DFT results

* β-SiC, As_C defect, defects of charge +1 at 1 × 10²⁰ cm⁻³, no scattering by free electrons or holes: PBEsol (partly with r2SCAN force constants) + T-matrix and Boltzmann transport (remark: the same calculation in r2SCAN missed its lab check on dopants that give free carriers; the defect's scattering is probably a little low; may not be converged in the phonon mesh) lattice thermal conductivity κ_L at 200 K 292 W/mK, lattice thermal conductivity κ_L at 400 K 159 W/mK, lattice thermal conductivity κ_L at 600 K 113 W/mK